Q: What does GGA-PBEsol give for a neutral P-site vacancy in tetragonal germanium phosphide (Ge-rich limit, 32-atom supercell) (remark: doubtful)?
A: The formation energy is 1.18 eV.

Q: What does DFT-LDA give for Co replacing Ni in NiTa3 (Pm-3n) (1 in every 8 substituted) (remark: doubtful: it includes the strain energy of another functional's geometry)?
A: The substitutional energy is -0.17 eV.

Task: estimate the PET-MAD-S 1.6 (machine-learned potential) result for a neutral Se antisite on the Ge site (site 6 of 6) in Ge6SSe4Te (P1) (24 atoms per supercell, pure elements as reference) (remark: doubtful: this method may have relaxed the cell to another structure than the given one).
Answer: formation energy 1.17 eV

Q: What does HSE give for NbTlBa2O6 (I4/m)?
A: The calculated largest energy gap near the Fermi level is 3.636 eV and the calculated ε(lowest unoccupied) − ε(highest occupied) is 3.636 eV.

Q: What does HISS give for the Al2Ga2NP3 (11-20) surface (R3m) (9.2 Å thick film)?
A: The E_vac − E_CBM is 3.80 eV.

Task: estimate the r²SCAN result for Cl replacing S (4-fold site) in Zr5S8 (R-3m) (1 in every 32 substituted) (remark: doubtful: the cells may differ in a second way, such as a distortion that only some of them made, so their differences needn't come from the stated change).
Answer: substitutional energy 0.12 eV

Task: estimate the HSE result for N replacing O (site 2 of 2) in CuAsO4 (C2/c) (dopant: N, 12.5%).
Answer: calculated largest energy gap near the Fermi level 2.284 eV, calculated ε(lowest unoccupied) − ε(highest occupied) 2.230 eV, total magnetization of the cell 1 μ_B and max. atomic spin moment ms 0.843 μ_B

Task: estimate the r2SCAN+rVV10 result for RuCuAg2Co2 (C2/m).
Answer: magnetization M 0.92 μB/atom